DFT results

La2AgGa3 [P3m1] was studied in PET-OMAD-S (machine-learned potential), where its energy of formation equals -0.6 eV/atom.